First-principles data

Q: What does r2SCAN+rVV10 give for an isolated slab with 5 metal-atom layers built from bulk ferroelectric Pca21 HfO2 in the (010) orientation (polar axis c, bare) (remark: not checked against measurements; it may have no barrier to the lower form; only metastable)?
A: The surface stress along the cell's 5.04 Å edge (positive if tensile) is 0.18 N/m, the surface stress perpendicular to the cell's 5.04 Å edge (positive if tensile) is 4.24 N/m and the magnitude of the shear surface stress along the cell's 5.04 Å edge is 3.56 N/m.